| Crystal | Space group | System | Functional | Remark | Result |
|---|---|---|---|---|---|
| monoclinic (P21/c) Hf0.5Zr0.5O2 with Lu on 6.25% of the cation sites and compensating vacancies on 1.56% of the O sites | - | clamped to the polar phase's (001) plane at 0% biaxial strain, in its own lowest orientation, one quasi-random Hf15Zr15Lu2O63 cell | r2SCAN+rVV10 | - | mass density 8.092 g/cm3; effective IR-active phonon frequency 346 cm-1 |
| SiCl2I bound to the silicon-terminated (10-11) face of hexagonal-phase MoSi2 | - | - | optB88-vdW//rev-vdW-DF2 | the same calculation in rev-vdW-DF2 missed its lab check; the surface itself rearranges; some starts fell apart, so it may be short-lived | E_f (vs. HCl(g), SiH4(g), HI(g), H2(g)) -3.41 eV |
| anion dissociation (TaCl(OH)⁻ → Ta(OH) + Cl⁻, gas phase) | - | - | ωB97M-V//ωB97X-D3(BJ) | not checked against measurements; a ground state's spin is unsure | energy of dissociation at 0 K 2.67 eV |
| wurtzite zinc(II) oxide | P63mc | Nb_Zn defect, direction-averaged, q = +3, n_def = 1e20 cm⁻³, carrier-phonon scattering not included | HSE06 (partly with r2SCAN force constants) + T-matrix and Boltzmann transport | the same calculation in r2SCAN missed its lab check on dopants that give free carriers; the change in the bonds probably reaches beyond the atoms calculated | lattice thermal conductivity κL at 300 K in the mass-only approximation for defect scattering 51.1 W m⁻¹ K⁻¹ |